formula	case	functional	remark	¹¹B nuclear quadrupole coupling eQV_zz/h [MHz]	spin-up minus spin-down electron count in the atom's Voronoi cell [electrons]
c-BN	point defect Si$_{B}$, charge 0, spin 1/2, about C3v symmetry, nucleus: B with 4 N at 1.54 to 1.57 Å, 2.61 Å from the atom with the most spin, mean of 6 alike	r²SCAN on HSE06 geometries	this charge is never the stable one; the cell is far too small for this state	0.52	0.010